{"formula": "Hg4SSeTe2", "sg": "Ama2, no. 40", "xc": "Stillinger-Weber (force field)", "S-wave velocity of the polycrystalline material [km s⁻¹]": 1.429, "Debye temperature from elastic constants [K]": 154.0}
{"formula": "CuInSn", "sg": "P4mm, no. 99", "case": "under 4 GPa pressure", "xc": "optB88-vdW", "cell volume per atom [Å^3/atom]": 20}
{"formula": "ordered Hf1.5Ti0.5N", "sg": "Amm2, no. 38", "case": "+1% biaxial (001) strain at constant perpendicular cell length", "xc": "DFT (r2SCAN)", "theoretical band-gap energy [eV]": 0.0}
{"formula": "W5S8", "sg": "C2/m, no. 12", "xc": "PET-MAD-S 1.6 (machine-learned potential)", "remark": "without LO-TO splitting", "highest phonon wavenumber at q = 0 (without LO–TO splitting) [cm^-1]": 431}
{"formula": "half-Heusler TiPtGe", "sg": "F-43m", "case": "+1.2% biaxial strain in the (110) plane", "xc": "TASK", "theoretical smallest valence-to-conduction band gap at the same k-point [eV]": 2.005}
{"formula": "SrMoO4", "sg": "I4/mcm, no. 140", "xc": "DFT (PBEsol)", "remark": "doubtful", "directionally averaged hole effective mass (harmonic mean) [m_e]": 1.671}
{"formula": "Ta5Sn3", "sg": "I4/mcm, no. 140", "xc": "PET-MAD-S 1.6 (machine-learned potential)", "ΔE_f [eV per atom]": 0.0}
{"formula": "FePt2Co", "sg": "Pmmm, no. 47", "xc": "rVV10", "cell volume per atom [Å^3/atom]": 14}
{"formula": "Ni3Mn3Ga2", "sg": "Pmmm, no. 47", "xc": "DFT (PBEsol)", "remark": "not the ground state", "magnetic moment [μB per atom]": 1.2}
{"formula": "CuAlS2", "sg": "P1, no. 1", "xc": "DFT (PBEsol)", "50th-percentile optical transition energy [eV]": 5.612, "total energy with respect to the I-42d-ordered phase [meV per atom]": 53.00}
{"formula": "RePd5", "sg": "Cmmm, no. 65", "case": "+2.4% biaxial (001) strain at constant perpendicular cell length", "xc": "optB88-vdW", "DOS within ~0.2 eV of E_F [states/eV per atom]": 0.984}
{"formula": "Ni2RhAl3", "sg": "P3m1", "xc": "hybrid DFT (HSE06)", "cell volume per atom [Å^3/atom]": 13}
{"formula": "Cs2Li4UO6", "sg": "P-3m1, no. 164", "xc": "DFT (PBEsol)", "cell volume per atom [Å^3/atom]": 14}
{"formula": "CoFeAl", "sg": "I4mm, no. 107", "xc": "AM05+SOC", "DOS within ~0.2 eV of E_F [states/eV per atom]": 0.642, "largest local magnetic moment (spin contribution) [μB]": 2.044, "maximum absolute site-resolved orbital moment m_orb [μB]": 0.046}
{"formula": "Cu2SiSe3", "sg": "Cm, no. 8", "case": "Cm ordering, 50% unlike pairs", "xc": "AM05", "DOS within ~0.4 eV of E_F [states/eV per atom]": 0.279}
{"formula": "Zn3Sb2", "sg": "P-3m1", "xc": "hybrid DFT (HSE06)", "DOS within ~0.2 eV of E_F [states/eV per atom]": 0.223}
{"formula": "Ba2AlNbO6", "sg": "Fm-3m, no. 225", "xc": "DFT (r2SCAN)", "ν (Hill average)": 0.248, "longitudinal acoustic velocity (polycrystalline average) [km s⁻¹]": 7.029, "S-wave velocity of the polycrystalline material [km s⁻¹]": 4.068, "Debye temperature from elastic constants [K]": 576.7}
{"formula": "AgPd2Zn", "sg": "Fm-3m", "case": "on the lattice of MgPd2Zn", "xc": "HSEsol", "DOS within ~0.2 eV of E_F [states/eV per atom]": 0.127}
{"formula": "CHF3", "sg": "P63", "case": "at 8 GPa", "xc": "CHGNet 0.3.0+D3(BJ) (machine-learned potential)", "cell volume per atom [Å^3/atom]": 8}
{"formula": "BTe", "sg": "Fmm2", "case": "+1.12% shear strain between [010] and [100]", "xc": "DFT-LDA", "remark": "doubtful", "directionally averaged hole effective mass (harmonic mean) [m_e]": 0.286}
{"formula": "PdAl2", "sg": "Fm-3m, no. 225", "case": "under 8 GPa pressure", "xc": "DFT (r2SCAN)", "DOS within ~0.2 eV of E_F [states/eV per atom]": 0.354, "mean Fermi speed [10⁵ m/s]": 11.26}
{"formula": "Mg2ZrTiN4", "sg": "P2/m, no. 10", "xc": "DFT (PBEsol)", "remark": "doubtful", "CBM effective mass [m_e]": 0.38}
{"formula": "Zr8Co3Cu", "sg": "C222", "case": "+1% biaxial strain in the (010) plane", "xc": "EAM (force field)", "cell volume per atom [Å^3/atom]": 18}
{"formula": "Rb2CaMgAs2", "sg": "P-4m2", "xc": "DFT (PBEsol)", "Hill shear modulus [GPa]": 14.56, "VRH Young's modulus [GPa]": 36.57, "C11 [GPa]": 53.01, "C12 [GPa]": 11.25, "C13 [GPa]": 14.97}
{"formula": "SrPdTl", "sg": "P-62m, no. 189", "xc": "hybrid DFT (HSE06)", "remark": "doubtful", "DOS within ~0.2 eV of E_F [states/eV per atom]": 0.349}
{"formula": "D022 VAl3", "xc": "DFT (PBEsol)", "C13 [GPa]": 49.41, "C33 [GPa]": 276.0, "C44 [GPa]": 107.3, "ν (Hill average)": 0.177, "longitudinal acoustic velocity (polycrystalline average) [km s⁻¹]": 8.388, "S-wave velocity of the polycrystalline material [km s⁻¹]": 5.253}
{"formula": "Cu5PO4Te", "sg": "P4/nmm", "xc": "hybrid DFT (HSE06)", "theoretical smallest valence-to-conduction band gap at the same k-point [eV]": 1.998}
{"formula": "Pb4SSe2Te", "sg": "R3m", "case": "R3m order with 20% unlike pairs", "xc": "DFT (r2SCAN)", "cell volume per atom [Å^3/atom]": 30}
{"formula": "Na3RhO4", "sg": "I4/mmm, no. 139", "xc": "hybrid DFT (HSE06)", "largest local magnetic moment (spin contribution) [μB]": 0.895}
{"formula": "Cs2TiBr4I2", "sg": "Immm, no. 71", "xc": "hybrid DFT (HSE06)", "theoretical smallest valence-to-conduction band gap at the same k-point [eV]": 2.352}
{"formula": "Bi2AlS4Cl", "sg": "C2/m, no. 12", "xc": "LAK", "directionally averaged hole effective mass (harmonic mean) [m_e]": 0.707}
{"formula": "C2N2S3", "sg": "Pnma, no. 62", "case": "under 8 GPa pressure", "xc": "HSE06+D3", "longest S–neighbour distance in the first coordination sphere [Å]": 2.030, "ΔV/V_0 [%]": -29.26}